DFT results

According to DFT-HSE06, substitutional Nb on the Si site (Nb_Si) in β-N4Si3 (M_tot = 1 μ_B at q = -2, M_tot = 0 μ_B at q = -3) (remark: one charge is never the lowest (negative U); one vibration describes it poorly; such barriers missed their lab check, and real ones can be far lower) has a classical capture barrier from the configuration-coordinate curves (electron capture at charge -2) of 0.76 eV.

According to DFT-r2SCAN, a substitutional Pd atom (Pd_Si) in diamond cubic Si (M_tot = 0 μ_B at q = 0, M_tot = 1 μ_B at q = -1) (remark: the spin is unsure; the carrier changes its orbital on the way; from an extrapolated curve; such barriers missed their lab check, and real ones can be far lower) has a classical capture barrier from the configuration-coordinate curves (electron capture at charge 0) of 0.00 eV.

According to DFT-HSE06, substitutional W on the Hf site (W_Hf) in monoclinic HfO2 in No. 14 (spin state with total moment 2 μB for defect charge -2 and 1 μB for defect charge -3, metastable form of the defect at charge -2) (remark: one charge is never the lowest (negative U); the same atoms are lower as another defect; the carrier changes its orbital on the way; one vibration describes it poorly; such barriers missed their lab check, and real ones can be far lower) has a classical capture barrier from the configuration-coordinate curves (electron capture at charge -2) of 0.47 eV.

At the HISS level, substitutional Ru on the Ga site (Ru_Ga) in wurtzite GaN in No. 186 (spin state with total moment 3 μB for defect charge 0 and 4 μB for defect charge -1, metastable form of the defect at charge 0) (remark: a lower electronic state was found; the spin is unsure; from an extrapolated curve; such barriers missed their lab check, and real ones can be far lower) shows a classical capture barrier from the configuration-coordinate curves (hole capture at charge -1) of 1.20 eV.

At the DFT-HSE06 level, substitutional Se on the O site (Se_O) in low quartz (O2Si) (spin state with total moment 2 μB for defect charge +2 and 1 μB for defect charge +1, metastable form of the defect at charge +1) (remark: the spin is unsure; the carrier changes its orbital on the way; such barriers missed their lab check, and real ones can be far lower) shows a classical capture barrier from the configuration-coordinate curves (hole capture at charge +1) of 0.10 eV and a Marcus capture barrier (hole capture at charge +1) of 0.08 eV.

At the DFT-HSE06 level, a vacancy on the O sublattice (V_O) in monoclinic O2Zr (on O bonded to 3 Zr at 2.09 Å on average, magnetization 0 μB per cell at charge +2 and 1 μB per cell at charge +1) (remark: the host also self-traps holes; such barriers missed their lab check, and real ones can be far lower) shows a classical capture barrier from the configuration-coordinate curves (hole capture at charge +1) of 1.66 eV and a Marcus capture barrier (hole capture at charge +1) of 1.47 eV.

At the DD-r²SCAN level, As on O's site in beta-Ga2O3 in C2/m (on the O site with 3 Ga neighbours at a mean 1.87 Å, net spin 0 μB at charge +1 and 1 μB at charge 0, in a metastable form at charge 0) (remark: one charge is never the lowest (negative U); from an extrapolated curve; such barriers missed their lab check, and real ones can be far lower) shows a classical capture barrier from the configuration-coordinate curves (electron capture at charge +1) of 0.08 eV and a Marcus capture barrier (electron capture at charge +1) of 0.05 eV.

According to DFT-r2SCAN, substitutional Mn on the La site (Mn_La) in hexagonal La2O3 in No. 164 (M_tot = 2 μ_B at q = +2, M_tot = 3 μ_B at q = +1) (remark: one charge is never the lowest (negative U); from an extrapolated curve; such barriers missed their lab check, and real ones can be far lower) has a classical capture barrier from the configuration-coordinate curves (electron capture at charge +2) of 0.50 eV.

According to HISS, a Ga-on-As antisite (Ga_As) in CuAu-I ordered As2GaIn in No. 115 (M_tot = 0 μ_B at q = 0, M_tot = 1 μ_B at q = -1) (remark: such barriers missed their lab check, and real ones can be far lower) has a classical capture barrier from the configuration-coordinate curves (electron capture at charge 0) of 0.00 eV, a Marcus capture barrier (electron capture at charge 0) of 0.00 eV and a Marcus capture barrier (hole capture at charge -1) of 0.17 eV.

According to HISS, the Fe interstitial (Fe_i) in 4H-CSi in No. 186 (spin state with total moment 3 μB for defect charge +1 and 2 μB for defect charge 0, metastable form of the defect at charge +1) (remark: from an extrapolated curve; such barriers missed their lab check, and real ones can be far lower) has a classical capture barrier from the configuration-coordinate curves (electron capture at charge +1) of 0.94 eV and a classical capture barrier from the configuration-coordinate curves (hole capture at charge 0) of 1.71 eV.

According to DFT-HSE06, substitutional Se on the O site (Se_O) in GaInO4Zn in No. 10 (ordered cation arrangement, at the O site with 1 Ga and 3 In nearest neighbours, mean distance 2.15 Å, net magnetization 1 μB in charge state +3 and 0 μB in charge state +2, metastable structure in charge state +2) (remark: it has rearranged away from the named sites; one charge is never the lowest (negative U); an unsure charge correction; one vibration describes it poorly; from an extrapolated curve; such barriers missed their lab check, and real ones can be far lower) has a classical capture barrier from the configuration-coordinate curves (electron capture at charge +3) of 0.11 eV.

According to DFT-r2SCAN, the H interstitial (H_i) in zircon-type HfO4Si (M_tot = 0 μ_B at q = +1, M_tot = 1 μ_B at q = 0) (remark: one charge is never the lowest (negative U); the carrier changes its orbital on the way; one vibration describes it poorly; such barriers missed their lab check, and real ones can be far lower) has a classical capture barrier from the configuration-coordinate curves (hole capture at charge 0) of 0.15 eV.

At the DFT-r2SCAN level, a vacancy of Zr in HfZrO4 in Pc (net spin 1 μB at charge -3 and 0 μB at charge -4, in a metastable form at charge -4) (remark: one charge is never the lowest (negative U); the host also self-traps holes; from an extrapolated curve; such barriers missed their lab check, and real ones can be far lower) shows a classical capture barrier from the configuration-coordinate curves (hole capture at charge -4) of 0.05 eV.

At the HISS level, the H-vacancy pair (H_i–V_O) in bixbyite In2O3 in No. 206 (spin state with total moment 1 μB for defect charge +2 and 0 μB for defect charge +1, metastable form of the defect at charge +1) (remark: one charge is never the lowest (negative U); the pair isn't bound at some charges; from an extrapolated curve; such barriers missed their lab check, and real ones can be far lower) shows a classical capture barrier from the configuration-coordinate curves (electron capture at charge +2) of 0.00 eV and a Marcus capture barrier (electron capture at charge +2) of 0.01 eV.

According to DFT-r2SCAN, substitutional Ga on the P site (Ga_P) in cubic InP in No. 216 (M_tot = 2 μ_B at q = +2, M_tot = 3 μ_B at q = +1) (remark: one charge is never the lowest (negative U); the same atoms are lower as another defect; the spin is unsure; one charge would lose its carrier to a band; such barriers missed their lab check, and real ones can be far lower) has a classical capture barrier from the configuration-coordinate curves (hole capture at charge +1) of 0.15 eV.

According to HISS, substitutional Zr on the Al site (Zr_Al) in wurtzite AlN in No. 186 (M_tot = 0 μ_B at q = +1, M_tot = 1 μ_B at q = 0) (remark: from an extrapolated curve; such barriers missed their lab check, and real ones can be far lower) has a classical capture barrier from the configuration-coordinate curves (electron capture at charge +1) of 0.18 eV.